Computed values

At the PBEsol level, zeta′-SnAu₅ (+0.75% uniaxial strain along [0001]) shows a DOS near EF (about ±0.2 eV) of 0.267 states/eV per atom.

According to LDA, TaSe₂ (tantalum(IV) selenide) (space group R-3m) (+1% biaxial strain in the (0001) plane) has a DOS near EF (about ±0.2 eV) of 0.592 states/eV per atom and a mean magnitude of the group velocity on the Fermi surface of 4.581 10⁵ m/s.

According to HSE06, SrNiAuZn intermetallic (space group R3m) (on the lattice of SrNiCuZn) has a DOS near EF (about ±0.2 eV) of 0.324 states/eV per atom and a mean magnitude of the group velocity on the Fermi surface of 7.145 10⁵ m/s.

At the r2SCAN level, the cesium bismuth nitride CsBiN (space group C2/m) (+2% biaxial strain in the (010) plane, other dimensions held) shows a DOS near EF (about ±0.2 eV) of 0.590 states/eV per atom, a strain energy per atom of 2.376 meV/atom and an average in-plane stress (tensile positive) of 0.480 GPa.

At the rev-vdW-DF2 level, BaMg₂Au₂ intermetallic (space group I4/mmm) shows a DOS near EF (about ±0.2 eV) of 0.435 states/eV per atom.

At the r2SCAN level, MoAgCu₂ intermetallic (space group Pmm2) shows a DOS near EF (about ±0.2 eV) of 0.708 states/eV per atom, a mean magnitude of the group velocity on the Fermi surface of 3.080 10⁵ m/s, a free-carrier plasma energy averaged over all directions of 4.261 eV and a direction-averaged ρλ of 12.28 10⁻¹⁶ Ω m².

According to WC, TiIr₂Cu intermetallic (space group P4/mmm) has a DOS near EF (about ±0.2 eV) of 0.838 states/eV per atom and a mean magnitude of the group velocity on the Fermi surface of 2.951 10⁵ m/s.

At the HSE06 level, Ta₃Ir₄Cu intermetallic (space group Pmmm) shows a DOS near EF (about ±0.2 eV) of 0.514 states/eV per atom, a Hill-averaged shear modulus GH of 100.0 GPa, a Young's modulus (Voigt–Reuss–Hill average) of 269.1 GPa, a Poisson's ratio (Voigt–Reuss–Hill average) of 0.345, a polycrystalline longitudinal sound velocity of 4.732 km/s and a transverse elastic wave velocity in the polycrystal of 2.300 km/s.